When Li₄HI₃ (Pm3̄m, No. 221) is calculated with PET-OMAD-S (machine-learned potential) (remark: doubtful: the cell and its end members may not have kept one structure), the energy relative to the composition-weighted average of LiH and LiI in their Fm3̄m forms is 163.8 meV/atom.